Simulation summary

Crystal; Case; Method; Remark; Result
a-InGaZnO (In:Ga:Zn = 2:3:1); "O atom (bonded to 1 In and 2 Ga; 3.37 Å from the defect) at an O vacancy holding one H (charge +1; as H on metal; the missing O was bonded to 1 In and 2 Ga; nearest metals Ga at 1.8 Å, In at 2.2 Å, Ga at 2.5 Å, Ga at 3.4 Å and Ga at 3.8 Å)"; LAK on r²SCAN geometries; "such values missed their lab check; a learned potential made the glass"; quadrupole coupling C_Q of ¹⁷O 5.76 MHz
a-InGaZnO (In:Ga:Zn = 1:3:2); "O atom (bonded to 1 In, 1 Ga and 2 Zn; 2.85 Å from the defect) at an O vacancy holding two H (charge +2; as one H on metal and a hydroxyl; the missing O was bonded to 1 Ga and 3 Zn; nearest metals Zn at 1.8 Å, Zn at 1.9 Å, Ga at 2.2 Å, Zn at 2.9 Å and Ga at 3.3 Å)"; LAK on r²SCAN geometries; "such values missed their lab check; a learned potential made the glass"; quadrupole coupling C_Q of ¹⁷O -1.38 MHz
amorphous indium-zinc oxide (2:1 In:Zn); "O atom (bonded to 3 In; to 3 In and 1 Zn without the defect; 3.60 Å from the defect) at two interstitial H from a split H2 (charge 0; as one H on metal and a hydroxyl; the metals nearest to either H are Zn at 1.6 Å, Zn at 2.4 Å, In at 2.5 Å, Zn at 2.6 Å and In at 2.7 Å)"; LAK on r²SCAN geometries; "such values missed their lab check; a learned potential made the glass; the sign means little, as η is near 1"; quadrupole coupling C_Q of ¹⁷O 3.38 MHz
amorphous In-Ga oxide (In:Ga = 1:2); "O atom (bonded to 2 In and 1 Ga; 3.76 Å from the defect) at an O vacancy (charge 0; the missing O was bonded to 2 In and 2 Ga; nearest metals Ga at 1.5 Å, In at 1.8 Å, In at 2.2 Å, Ga at 2.5 Å and Ga at 3.7 Å)"; r²SCAN; "such values missed their lab check; a learned potential made the glass"; "quadrupole coupling C_Q of ¹⁷O 5.95 MHz; field-gradient asymmetry η 0.26"
a-InGaZnO (In:Ga:Zn = 1:4:1); O atom (bonded to 1 In, 2 Ga and 1 Zn at 1.97 to 2.31 Å), non-defective cell, melt-quench realization 4; HSE06 on r²SCAN geometries; "such values missed their lab check; a learned potential made the glass"; quadrupole coupling C_Q of ¹⁷O 3.44 MHz
amorphous indium-gallium oxide (2:1 In:Ga); "O atom (bonded to 2 In and 2 Ga; 3.41 Å from the defect) at an O vacancy holding one H (charge -1; as H on metal; the missing O was bonded to 1 In and 2 Ga; nearest metals In at 1.7 Å, Ga at 1.9 Å, Ga at 2.4 Å, In at 3.2 Å and Ga at 3.4 Å)"; LAK on r²SCAN geometries; "such values missed their lab check; a learned potential made the glass; it may ionize in a larger cell; metals trap two of the electrons, and in HSE06 such forms are almost never as stable as charge +1"; quadrupole coupling C_Q of ¹⁷O 1.75 MHz
a-InGaZnO (In:Ga:Zn = 5:1:6); "O atom (bonded to 3 In and 1 Zn; 3.76 Å from the defect) at an O vacancy holding one H (charge -1; as H on metal; the missing O was bonded to 1 In and 2 Zn; nearest metals Zn at 1.9 Å, Zn at 2.0 Å, In at 2.4 Å, In at 2.7 Å and Zn at 2.8 Å)"; HSE06 on r²SCAN geometries; "such values missed their lab check; a learned potential made the glass; metals trap two of the electrons, and in HSE06 such forms are almost never as stable as charge +1"; quadrupole coupling C_Q of ¹⁷O 1.33 MHz
a-InGaZnO (In:Ga:Zn = 3:1:1); "O atom (bonded to 2 In and 1 Zn; 3.98 Å from the defect) at an O vacancy with one H 2.2 Å away (charge -1; as H on metal; the missing O was bonded to 2 In and 1 Zn; the metals nearest to the vacant site are In at 1.6 Å, Zn at 1.7 Å, In at 2.4 Å, Ga at 3.3 Å and In at 3.5 Å)"; LAK on r²SCAN geometries; "such values missed their lab check; a learned potential made the glass; it may ionize in a larger cell; metals trap two of the electrons, and in HSE06 such forms are almost never as stable as charge +1"; quadrupole coupling C_Q of ¹⁷O 3.40 MHz